Calculated properties

| Formula | Space group | System | Method | Result |
|---|---|---|---|---|
| RbMgH2F | P4/mmm | +1.5% uniaxial strain along [110] | r²SCAN | lowest optical phonon at the zone centre (negative if imaginary) 153.8 cm⁻¹; mean electronic relative permittivity 2.855; long-wavelength refractive index (mean over directions) 1.690 |
| Ga | Cmcm | - | HSE06 | lowest optical phonon at the zone centre (negative if imaginary) 46.79 cm⁻¹ |
| PbAgSeI | R3m | - | PET-MAD-S 1.6 (machine-learned potential) | lowest optical phonon at the zone centre (negative if imaginary) 50.05 cm⁻¹ |
| KLiCu2Br4 | I222 | - | HSEsol | lowest optical phonon at the zone centre (negative if imaginary) 23.57 cm⁻¹ |
| Ga4ScN5 | I4/m | - | PET-MAD-S 1.6 (machine-learned potential) | lowest optical phonon at the zone centre (negative if imaginary) 84.98 cm⁻¹ |
| CoTiGe | P-62m | -3.6% uniaxial strain along [11-20], other dimensions held | r²SCAN | lowest optical phonon at the zone centre (negative if imaginary) 37.67 cm⁻¹ |
| Sc2Te3 | P21/m | - | PBEsol | lowest optical phonon at the zone centre (negative if imaginary) 54.14 cm⁻¹ |
| Ag3As11 | Cm | -2% biaxial strain in the (001) plane | PBEsol | lowest optical phonon at the zone centre (negative if imaginary) 30.73 cm⁻¹ |